DFT results

zinc-blende ZnSe [F-43m], N on Se's site next to a vacancy of Se, charge +1, Cs symmetry, local vibrational mode: the 2nd highest of 4 by r2SCAN (remark: the structure may be metastable in r2SCAN) -> fractional contribution of the defect's nitrogen atom to the kinetic energy of the mode 0.92, kinetic energy fraction of the mode localized on the larger contributor of the 2 Zn neighbors at 1.97 Å from the defect N 0.04, squared amplitude of the normalised mass-weighted eigenvector on a Zn atom 1.97 Å from the defect N, smaller of 2 such values 0.04, angle of the mode eigenvector to a ⟨110⟩ axis at the defect's nitrogen atom 0 degrees
bixbyite diindium trioxide, point defect N<sub>O</sub>, total magnetic moment 0 μB for q = +5 and 1 μB for q = +4 by r2SCAN (remark: it has rearranged away from the named sites; an unsure charge correction; one charge would lose its carrier to a band; the same atoms are lower as another defect; the host also self-traps holes; such energies were too low in their lab check) -> vertical photoionization energy for hole emission from charge state +5 0.61 eV